First-principles data

formula & space group & method & result \\
\hline
monoclinic SbO$_{2}$H$_{5}$Cl$_{6}$ & C2/c & r²SCAN+rVV10 & volume 17.1 Å³ per atom \\
tetragonal Ti-Mn-Co compound Ti$_{3}$Mn$_{2}$Co & P4/mmm & DFT (r2SCAN) & Ti 3d partial density of states at the Fermi level per eV per Ti atom 0.37; Mn 3d partial density of states at the Fermi level per eV per Mn atom 0.82; Co 3d partial density of states at the Fermi level per eV per Co atom 0.18 \\
Zr8C3ON3 & R-3m & DFT (r2SCAN) & small-sphere absorption in water over the 400–700 nm range 26 μm²/μm³; small-sphere absorption in water over the 700–1350 nm range 6.4 μm²/μm³ \\
VTeSe4 & P-1 & r²SCAN+rVV10 & bulk modulus B$_{0}$ 24 GPa \\